Within r²SCAN-L, hexagonal TiRhGe (titanium rhodium germanide) in P-62m, #189 is found to have an enthalpy of formation of -0.71 eV atom⁻¹.
monoclinic intermetallic VNi in P2/m, #10 was studied in r2SCAN (remark: doubtful: the result may have an error that comes from the set-up or the analysis), where its d_avg (Ni site to first-shell neighbours) equals 2.592 Å.